Computed values

At the r²SCAN+rVV10 level, the etch step (*Ge)3GeH + HBr(g) → (*Ge)2GeHBr + *GeH (HBr breaking the Ge-Ge back bond) on hydrogen-terminated germanium (111) with one Ge-H bond per top-layer atom (1.25 nm² slab model) shows a Ge-Br distance at the transition state (a bond that the reaction forms) of 3.15 Å, a Ge-H distance at the transition state (a bond that the reaction forms) of 1.77 Å, a bromine–hydrogen separation in the transition state for the bond that breaks of 2.22 angstrom, a TS bond distance of the Ge–Ge bond cleaved in the reaction of 2.96 angstrom and a ν_imag(TS) (lower bound) of 328 1/cm.
At the r²SCAN+rVV10 level, the etch step (*Si)GeBr3 + Br(g) → *Si• + GeBr4(g) (Br• breaking the last Ge-Si back bond, from the Ge side) on Si(111) with one H bonded to every outermost Si atom (A = 1.15 nm² per surface cell) (remark: the saddle covers only a later part of the step) shows a germanium-bromine distance in the transition-state geometry, for the bond that forms of 2.35 angstrom, an interatomic Ge-Si distance in the activated complex (bond cleaved by the reaction) of 2.85 angstrom and a lower bound on ν‡, the imaginary frequency at the saddle point of 163 1/cm.